First-principles data

HfTi5N5 (Cm), neutral N vacancy by r²SCAN => change of the net moment by a vacancy 0.00 μB
hexagonal intermetallic CaAg₂Al₃ (P6/mmm), point defect v_Ca× by GGA-PBEsol => change of the net moment by a vacancy 0.00 μB
monoclinic Sb₂POF₁₃ (P2₁/c), point defect v_Sb× by r2SCAN+rVV10 => change of the net moment by a vacancy 1 μB
V3GeC2 (P63/mmc), neutral C vacancy by r²SCAN => change of the net moment by a vacancy 0.71 μB
orthorhombic Cu₂GeTeS₂ (Imm2), point defect v_Te× by r²SCAN => change of the net moment by a vacancy 0.00 μB
o-MAX TiMo₂AlC₂, point defect v_C× by GGA-PBEsol => change of the net moment by a vacancy 0.00 μB
rhombohedral copper platinum sulfide Cu₃Pt₃S₈ (R3̄m), point defect v_Cu× by r²SCAN => change of the net moment by a vacancy 0.02 μB
trigonal molybdenum aluminum germanide MoAlGe (P3₂12), point defect v_Mo× by r²SCAN => change of the net moment by a vacancy 0.00 μB
Cu2CdGeTeS3 (Cm), neutral Te vacancy by r²SCAN => change of the net moment by a vacancy 0.00 μB
orthorhombic lanthanum bismuth selenide La₃BiSe₆ (Pnnm), point defect v_Se× by r2SCAN+rVV10 => change of the net moment by a vacancy 0.00 μB
orthorhombic yttrium rhodium oxide YRhO₃ (Pnma), point defect v_O× by HSE => change of the net moment by a vacancy 0.00 μB
inverse spinel NiGa₂O₄ (Imma), point defect v_Ni× by r2SCAN+U => change of the net moment by a vacancy 2.28 μB
orthorhombic potassium tin selenide K₄Sn₃Se₈ (Ccce), point defect v_Se× by r²SCAN => change of the net moment by a vacancy 0.00 μB
orthorhombic intermetallic BaPd₂In₃ (Cmcm), point defect v_In× by r²SCAN => change of the net moment by a vacancy 0.00 μB
triclinic Li₄FeNbW₂O₁₂ (P1), point defect v_O× by r2SCAN+U => change of the net moment by a vacancy 0.00 μB
monoclinic K₂ZrGe₂O₇ (C2/c), point defect v_O× by HSE => change of the net moment by a vacancy 0.00 μB